{"compound": "4H-SiC", "system": "Si interstitial, net magnetization 1 μB (q = +1), 0 μB (q = 0)", "method": "HISS + one-dimensional multiphonon theory with HSE06 coupling", "remark": "a lower state was found; one charge is never the lowest (negative U); other routes probably dominate; such values missed their lab check badly, and real capture can be far faster", "direct MPE electron capture cross section at room temperature (initial charge +1) [cm²]": 8.3e-19}
{"compound": "ZnO", "system": "O vacancy adjacent to a H interstitial, N↑ − N↓ equivalent to 1 μB at q = +2 and 0 μB at q = +1, higher-lying local minimum at q = +1", "method": "DD-r2SCAN + one-dimensional multiphonon theory with HSE06 coupling", "remark": "one charge is never the lowest (negative U); the pair isn't bound at some charges; from an extrapolated curve; other routes probably dominate; such values missed their lab check badly, and real capture can be far faster", "hole-capture cross section of the +1 charge state at room temperature, direct multiphonon process [cm²]": 2.7e-20}
{"compound": "monoclinic InGaZnO4", "space_group": "P2/m", "system": "Li-on-Zn substitution adjacent to the In vacancy, cation-ordered structure, In site coordinated by 6 O, average distance 2.19 Å, total magnetic moment 2 μB for q = -2 and 1 μB for q = -3", "method": "HISS + one-dimensional multiphonon theory with HSE06 coupling", "remark": "one charge is never the lowest (negative U); the pair isn't bound at some charges; from an extrapolated curve; near or past the s-wave limit, so it only shows fast capture; such values missed their lab check badly, and real capture can be far faster", "hole-capture cross section of the -3 charge state at room temperature, direct multiphonon process [cm²]": 8.7e-15}
{"compound": "Si", "system": "Y on a lattice site, net magnetization 0 μB (q = +1), 1 μB (q = 0)", "method": "r2SCAN + one-dimensional multiphonon theory with HSE06 coupling", "remark": "such values missed their lab check badly, and real capture can be far faster", "hole-capture cross section of the 0 charge state at room temperature, direct multiphonon process [cm²]": 1.8e-15}
{"compound": "monoclinic HfO2", "space_group": "P21/c", "system": "vanadium (V, which isn't a vacancy) on Hf's site, net spin 1 μB at charge +2 and 0 μB at charge +1", "method": "HSE06 + one-dimensional multiphonon theory", "remark": "the same atoms are lower as another defect; the host also self-traps holes; such values missed their lab check badly, and real capture can be far faster", "hole-capture cross section of the +1 charge state at room temperature, direct multiphonon process [cm²]": 4.5e-20, "hole-capture cross section of the +1 charge state at 150 K, direct multiphonon process [cm²]": 4.4e-22, "hole-capture cross section of the +1 charge state at 450 K, direct multiphonon process [cm²]": 3.9e-19, "direct multiphonon hole capture coefficient at room temperature for the defect in charge state +1 [cm³/s]": 3e-13, "Ea of the hole-capture cross-section σp(T) around 300 K (initial charge state q = +1) [eV]": 0.15}
{"compound": "wurtzite GaN", "space_group": "P63mc", "system": "interstitial Ru, net spin 1 μB at charge +1 and 0 μB at charge 0, in a metastable form at charge 0", "method": "HSE06 + one-dimensional multiphonon theory", "remark": "one charge is never the lowest (negative U); one charge would lose its carrier to a band; the carrier changes its orbital on the way; other routes probably dominate; such values missed their lab check badly, and real capture can be far faster", "direct MPE electron capture cross section at room temperature (initial charge +1) [cm²]": 2.4e-19, "direct MPE electron capture cross section at 150 K (initial charge +1) [cm²]": 2.5e-24, "direct MPE electron capture cross section at 450 K (initial charge +1) [cm²]": 1.1e-17, "Cn (300 K, direct multiphonon capture, defect charge q = +1 before capture) [cm³/s]": 6.1e-12, "Eσ for electron capture near 300 K, initial charge state q = +1 [eV]": 0.30}
{"compound": "alpha-quartz SiO2", "system": "Pt interstitial, net magnetization 1 μB (q = +1), 0 μB (q = 0)", "method": "HSE06 + one-dimensional multiphonon theory", "remark": "depends on where the coupling is taken; such values missed their lab check badly, and real capture can be far faster", "hole-capture cross section of the 0 charge state at room temperature, direct multiphonon process [cm²]": 5.2e-22, "hole-capture cross section of the 0 charge state at 150 K, direct multiphonon process [cm²]": 2e-22, "hole-capture cross section of the 0 charge state at 450 K, direct multiphonon process [cm²]": 1.6e-21, "direct multiphonon hole capture coefficient at room temperature for the defect in charge state 0 [cm³/s]": 3e-15, "Ea of the hole-capture cross-section σp(T) around 300 K (initial charge state q = 0) [eV]": 0.06}
{"compound": "monoclinic ZrO2", "space_group": "P21/c", "system": "Ge-on-Zr substitution, net magnetization 1 μB (q = +1), 0 μB (q = 0)", "method": "r2SCAN + one-dimensional multiphonon theory with HSE06 coupling", "remark": "the host also self-traps holes; from an extrapolated curve; such values missed their lab check badly, and real capture can be far faster", "hole-capture cross section of the 0 charge state at room temperature, direct multiphonon process [cm²]": 2.3e-18}
{"compound": "alpha-Al2O3", "system": "Se-on-O substitution, N↑ − N↓ equivalent to 1 μB at q = +3 and 0 μB at q = +2, higher-lying local minimum at q = +3", "method": "DD-r2SCAN + one-dimensional multiphonon theory with HSE06 coupling", "remark": "one charge is never the lowest (negative U); the repulsion is overstated; such values missed their lab check badly, and real capture can be far faster", "hole-capture cross section of the +2 charge state at room temperature, direct multiphonon process [cm²]": 7.7e-21}
{"compound": "beta-Si3N4", "system": "Cd-on-Si substitution, net magnetization 2 μB (q = 0), 1 μB (q = -1)", "method": "HSE06 + one-dimensional multiphonon theory", "remark": "the spin is unsure; from an extrapolated curve; near or past the s-wave limit, so it only shows fast capture; such values missed their lab check badly, and real capture can be far faster", "hole-capture cross section of the -1 charge state at room temperature, direct multiphonon process [cm²]": 1.4e-12, "hole-capture cross section of the -1 charge state at 150 K, direct multiphonon process [cm²]": 2.8e-12, "hole-capture cross section of the -1 charge state at 450 K, direct multiphonon process [cm²]": 9.7e-13, "direct multiphonon hole capture coefficient at room temperature for the defect in charge state -1 [cm³/s]": 1.6e-05, "Ea of the hole-capture cross-section σp(T) around 300 K (initial charge state q = -1) [eV]": -0.02}
{"compound": "beta-Ga2O3", "space_group": "C2/m", "system": "interstitial C, net spin 0 μB at charge +4 and 1 μB at charge +3", "method": "r2SCAN + one-dimensional multiphonon theory with HSE06 coupling", "remark": "one charge is never the lowest (negative U); from an extrapolated curve; near or past the s-wave limit, so it only shows fast capture; such values missed their lab check badly, and real capture can be far faster", "direct MPE electron capture cross section at room temperature (initial charge +4) [cm²]": 8.5e-13}
{"compound": "zinc blende Si0.5Ge0.5", "system": "F interstitial, alloy with ordered site occupancy, spin-only moment 0 μ_B at charge state +1, 1 μ_B at charge state 0", "method": "HISS + one-dimensional multiphonon theory with HSE06 coupling", "remark": "the same atoms are lower as another defect; one charge is never the lowest (negative U); from an extrapolated curve; near or past the s-wave limit, so it only shows fast capture; such values missed their lab check badly, and real capture can be far faster", "direct MPE electron capture cross section at room temperature (initial charge +1) [cm²]": 5.6e-13}